DFT results

Calculations on the insertion reaction of BCl with the H₃Si-Cl bond with CCSD(T) (Psi4, basis: jun-cc-pV(T+d)Z) yield a dissociation energy of the complex back to reactants of 4.27 kJ mol⁻¹, an insertion barrier height of 34.68 kJ mol⁻¹ and an energy of reaction of -226.07 kJ mol⁻¹.
With OrbMol (a learned potential, on PBE0 structures), we obtain for the reaction in which Al(SiH₃) inserts into the bond between ClH₂Si and OCH₃ a dissociation energy of the complex back to reactants of 26.90 kJ mol⁻¹, an insertion barrier height of 17.86 kJ mol⁻¹ and an energy of reaction of -137.87 kJ mol⁻¹.
Calculations on the insertion reaction of SiF₂ with the Cl₃Si-Cl bond with OrbMol (a learned potential, on PBE0 structures) yield a dissociation energy of the complex back to reactants of 8.45 kJ mol⁻¹, an insertion barrier height of 73.75 kJ mol⁻¹ and an energy of reaction of -116.37 kJ mol⁻¹.
Calculations on the insertion reaction of SnHF with the H₃Si-F bond with CCSD(T) at the basis limit yield a dissociation energy of the complex back to reactants of 34.82 kJ mol⁻¹, an insertion barrier height of 103.57 kJ mol⁻¹ and an energy of reaction of 13.63 kJ mol⁻¹.
With ωB97M-V (Psi4), we obtain for the insertion reaction of Ga(PH₂) with the H₃Ge-Cl bond a dissociation energy of the complex back to reactants of 21.61 kJ mol⁻¹, an insertion barrier height of 45.25 kJ mol⁻¹ and an energy of reaction of -131.06 kJ mol⁻¹.
With OrbMol (a learned potential, on PBE0 structures), we obtain for the insertion reaction of AlCl with the H₃SiH₂Si-Cl bond a dissociation energy of the complex back to reactants of 19.76 kJ mol⁻¹, an insertion barrier height of 51.64 kJ mol⁻¹ and an energy of reaction of -134.90 kJ mol⁻¹.
With CCSD(T) (PySCF, basis: jun-cc-pV(T+d)Z), we obtain for the reaction in which AlCl inserts into the bond between H₃CH₂Si and OH a dissociation energy of the complex back to reactants of 31.15 kJ mol⁻¹, an insertion barrier height of 56.34 kJ mol⁻¹ and an energy of reaction of -103.44 kJ mol⁻¹.
With ωB97M-V (Psi4, def2-TZVPD), we obtain for the insertion of SnHF into H3Si-I a dissociation energy of the complex back to reactants of 42.48 kJ mol⁻¹ and an energy of reaction of -77.32 kJ mol⁻¹.
Calculations on the reaction in which SiHF inserts into the bond between H₃Sn and NH₂ with OrbMol (a learned potential, on PBE0 structures) yield a dissociation energy of the complex back to reactants of 119.61 kJ mol⁻¹, an insertion barrier height of -93.01 kJ mol⁻¹ and an energy of reaction of -271.47 kJ mol⁻¹.
With MP2 (PySCF), we obtain for the insertion of Si(OH)(NH2) into H3Sn-PH2 a dissociation energy of the complex back to reactants of 10.82 kJ mol⁻¹, an insertion barrier height of 57.85 kJ mol⁻¹ and an energy of reaction of -130.62 kJ mol⁻¹.
Calculations on the reaction in which SnCl₂ inserts into the bond between H₃Sn and NH₂ with ωB97M-V (Psi4, def2-TZVPD) yield a dissociation energy of the complex back to reactants of 112.03 kJ mol⁻¹, an insertion barrier height of 27.13 kJ mol⁻¹ and an energy of reaction of -47.35 kJ mol⁻¹.
With OrbMol (a learned potential, on PBE0 structures), we obtain for the insertion reaction of In(CH₃) with the H₃Si-I bond a dissociation energy of the complex back to reactants of 16.52 kJ mol⁻¹, an insertion barrier height of 42.07 kJ mol⁻¹ and an energy of reaction of -103.39 kJ mol⁻¹.
With CCSD(T) (PySCF, basis: jun-cc-pV(T+d)Z), we obtain for the reaction in which AlBr inserts into the bond between H₃Si and PH₂ a dissociation energy of the complex back to reactants of 12.04 kJ mol⁻¹, an insertion barrier height of 96.94 kJ mol⁻¹ and an energy of reaction of -90.45 kJ mol⁻¹.
With OrbMol (a learned potential, on PBE0 structures), we obtain for the insertion reaction of SnHCl with the H₃Si-I bond a dissociation energy of the complex back to reactants of 38.79 kJ mol⁻¹ and an energy of reaction of -77.80 kJ mol⁻¹.
Calculations on the insertion reaction of SiCl(NH₂) with the H₃Si-I bond with OrbMol (a learned potential, on PBE0 structures) yield a dissociation energy of the complex back to reactants of 11.92 kJ mol⁻¹, an insertion barrier height of 49.13 kJ mol⁻¹ and an energy of reaction of -113.92 kJ mol⁻¹.
Calculations on the insertion of AlF into ClH2Si-F with CCSD(T) at the basis limit yield a dissociation energy of the complex back to reactants of 14.91 kJ mol⁻¹, an insertion barrier height of 86.68 kJ mol⁻¹ and an energy of reaction of -92.05 kJ mol⁻¹.
With OrbMol (a learned potential, on PBE0 structures), we obtain for the reaction in which GaF inserts into the bond between H₃Si and NH₂ a dissociation energy of the complex back to reactants of 27.92 kJ mol⁻¹, an insertion barrier height of 149.10 kJ mol⁻¹ and an energy of reaction of 5.23 kJ mol⁻¹.
With r²SCAN (PySCF), we obtain for the reaction in which AlH inserts into the bond between H₃Si and PH₂ a dissociation energy of the complex back to reactants of 51.01 kJ mol⁻¹, an insertion barrier height of 1.15 kJ mol⁻¹ and an energy of reaction of -168.00 kJ mol⁻¹.
Calculations on the insertion of CHF into H3Si-Cl with OrbMol (a learned potential, on PBE0 structures) yield a dissociation energy of the complex back to reactants of 3.79 kJ mol⁻¹ and an energy of reaction of -211.88 kJ mol⁻¹.
Calculations on the reaction in which SiHF inserts into the bond between H₃Si and PH₂ with CCSD(T) at the basis limit yield a dissociation energy of the complex back to reactants of 50.59 kJ mol⁻¹, an insertion barrier height of 10.31 kJ mol⁻¹ and an energy of reaction of -189.49 kJ mol⁻¹.
With MP2 (PySCF), we obtain for the reaction in which C(OCH₃)₂ inserts into the bond between H₃Si and PH₂ a dissociation energy of the complex back to reactants of 12.43 kJ mol⁻¹, an insertion barrier height of 43.48 kJ mol⁻¹ and an energy of reaction of -125.90 kJ mol⁻¹.
With OrbMol (a learned potential, on PBE0 structures), we obtain for the insertion of SiF(NH2) into H3Ge-SH a dissociation energy of the complex back to reactants of 11.44 kJ mol⁻¹, an insertion barrier height of 62.33 kJ mol⁻¹ and an energy of reaction of -146.70 kJ mol⁻¹.
With OrbMol (a learned potential, on PBE0 structures), we obtain for the reaction in which CF₂ inserts into the bond between H₃Si and PH₂ a dissociation energy of the complex back to reactants of -0.61 kJ mol⁻¹, an insertion barrier height of 81.43 kJ mol⁻¹ and an energy of reaction of -168.33 kJ mol⁻¹.
Calculations on the reaction in which Si(OH)₂ inserts into the bond between H₃Si and OH with CCSD(T) at the basis limit yield a dissociation energy of the complex back to reactants of 11.20 kJ mol⁻¹, an insertion barrier height of 34.70 kJ mol⁻¹ and an energy of reaction of -150.62 kJ mol⁻¹.
With ωB97M-V (Psi4), we obtain for the insertion reaction of GeH(OH) with the H₃Sn-Cl bond a dissociation energy of the complex back to reactants of 36.24 kJ mol⁻¹, an insertion barrier height of 11.40 kJ mol⁻¹ and an energy of reaction of -105.07 kJ mol⁻¹.
With OrbMol (a learned potential, on PBE0 structures), we obtain for the insertion of Al(SiH3) into H3Si-NH2 a dissociation energy of the complex back to reactants of 41.35 kJ mol⁻¹, an insertion barrier height of 35.33 kJ mol⁻¹ and an energy of reaction of -162.45 kJ mol⁻¹.